| Compound | Symmetry | Case | Method | Remark | Result | experiment |
|---|---|---|---|---|---|---|
| Ca3Sn (10-11) surface | No. 194 | t_film = 8.2 Å | HSE06 | - | DOS near E_F (about ±0.2 eV) 0.654 states/eV per atom | - |
| orthorhombic tungsten telluride | - | - | HSE06+D3(BJ) | - | formation energy -0.14 eV atom⁻¹ | formation enthalpy = -38 kJ/mol (single crystal, 298.15 K, fluorine combustion calorimetry) |
| Mn2Fe3Pt2Ni3 | No. 99 | - | HSEsol | not the ground state | total magnetic moment per atom 2.15 Bohr magnetons per atom | - |
| B2 VRu | - | - | r2SCAN | - | formation energy -0.28 eV atom⁻¹ | - |
| Ag2HgSnS2Se2 | No. 42 | silicon substitutional on tin, substitution level 1/4 | HSE06 | - | computed maximum gap around the Fermi energy 0.783 eV; computed ε(lowest unoccupied) − ε(highest occupied) 0.783 eV | - |
| W2Co3Pt4 (110) surface | No. 12 | t_film = 10.3 Å | HSEsol | doubtful: it includes the strain energy of another functional's geometry | surface formation energy 2.97 J/m² | - |
| indium sesquioxide (11-20) surface | No. 148 | t_film = 5.5 Å | PBEsol | - | computed smallest direct gap 1.246 eV | bulk In2O3 (Ia-3): band gap = 2.61 eV |
| Ag2Cu3 (100) surface | No. 123 | t_film = 9.7 Å | HISS | - | computed energy band gap 0.00 eV | - |
| WAlO4 | No. 12 | rhenium substitutional on aluminum, substitution level 1/8 | r2SCAN | doubtful | total magnetic moment per cell 2.082 Bohr magnetons; largest atomic spin magnetic moment 1.578 Bohr magnetons | - |
| InGa3Al2N6 | No. 21 | neutral hydrogen in an interstitial position, 24-atom cell, chemical potentials of the pure elements | r2SCAN+D3(BJ)-ATM | - | ΔE_f 3.08 eV | - |
| Pt2Pd3Zn2 | - | thin film exposing the (100) face, thickness ≈ 13 Å, indices referred to the ordered cell | HSE06 | - | computed energy band gap 0.00 eV | - |
| CdZn5S6 | No. 8 | neutral antisite zinc on the cadmium sublattice, 48-site supercell | HSE06 | - | computed maximum gap around the Fermi energy 3.050 eV; computed ε(lowest unoccupied) − ε(highest occupied) 3.050 eV | - |
| NiPtCu6 | No. 123 | - | EAM (force field) | - | enthalpy of mixing ΔH_mix from the Pm-3m end members PtCu3 and NiCu3 4.533 meV per atom | - |
| Mo6PtGa | Pm-3 | neutral Ga-on-Mo antisite, 32-atom cell, from the pure elements | PET-MAD-S 1.6 (machine-learned potential) | - | ΔE_f 0.71 eV | - |
| Ru9Ir5 | No. 156 | - | PET-OMat-S (machine-learned potential) | - | bulk modulus B_0 309 GPa | - |
| Ti2CAs | No. 166 | vanadium substitutional on titanium, substitution level 1/14 | r2SCAN | - | cell parameter a 3.228 Å; c 17.67 Å; average distance from the dopant site to its 3 nearest neighbors 2.097 Å; relative change in volume per atom -0.789 % | - |
| Ir7Co | No. 225 | aluminum substitutional on cobalt, substitution level 1/4 | PBEsol | - | DOS near E_F (about ±0.4 eV) 0.975 states/eV per atom; electron spin polarization in an energy window around E_F 2.44 %; total magnetic moment per cell 8.462 Bohr magnetons; largest atomic spin magnetic moment 1.833 Bohr magnetons | - |
| Eu2H3Br (11-20) surface | No. 164 | t_film = 7.9 Å | r2SCAN | - | largest atomic spin magnetic moment 6.592 Bohr magnetons | - |
| Zn3Se2Te (100) surface | No. 119 | t_film = 4.1 Å | HSE06 | - | E_vac − E_VBM 5.97 eV | - |
| TiVGe (001) surface | No. 139 | t_film = 6.9 Å | HSE06 | doubtful: it includes the strain energy of another functional's geometry | surface formation energy 1.73 J/m² | - |
| InGeS3 | No. 162 | - | rVV10 | - | volume 23.2 Å³ per atom | - |
| MoPtNi2 (100) surface | No. 119 | t_film = 7.3 Å | r2SCAN+rVV10 | doubtful: the average over energy may be far from the value at the Fermi level itself, and can even change the other way | DOS near E_F (about ±0.2 eV) 0.921 states/eV per atom | - |
| HfPt2Cu | - | (100) film, about 8 Å thick ({110} on the underlying tetragonal axes), with Li for the outermost Cu | MS-B86bl | - | E_vac − E_F 4.12 eV | - |
| Ta4Ga2N | Pbam | - | PET-MAD-S 1.6 (machine-learned potential) | without LO-TO splitting | highest-frequency Γ mode without LO–TO splitting 536 1/cm | - |
| MnBiSe2Br | - | thin film exposing the (001) face, about 13 Å thick, with indium in place of the outermost bismuth | PBEsol | - | E_vac − E_F 4.76 eV | - |
| La2Mn3RhP4 | P-4m2 | neutral P vacancy (next to 4 Mn), 30-atom cell, from the pure elements | PBEsol | doubtful: the cells may be in different spin or electronic states, so their differences needn't come from the stated change | ΔE_f 4.58 eV | - |
| CoAl3 (100) surface | No. 136 | t_film = 9.3 Å | OFR2 | - | DOS near E_F (about ±0.2 eV) 0.515 states/eV per atom | - |
| V3Cr2Ru (110) surface | No. 123 | t_film = 6.2 Å | r2SCAN | - | DOS near E_F (about ±0.2 eV) 1.216 states/eV per atom | - |
| Ca3ZnO4 | Pmn21 | F substituting for O (site 3 of 3), 1 in 16 | r2SCAN | - | computed maximum gap around the Fermi energy 2.650 eV; computed ε(lowest unoccupied) − ε(highest occupied) 0.000 eV | - |
| germanium(IV) sulfide | No. 14 | - | r2SCAN+D3(BJ) | - | computed energy band gap 2.67 eV | GeS2 (amorphous, glass): optical gap = 3.2 eV (approximate) |
| orthorhombic PtSi | Pnma | Ag substituting for Si, 1 in 16 | MACE-MPA-0 (machine-learned potential) | - | substitution energy 1.26 eV | - |
| Sr2AgGa3 | Fmmm | Zn substituting for Ga (site 1 of 2), 1 in 18 | HSE06 | - | substitution energy 0.47 eV | - |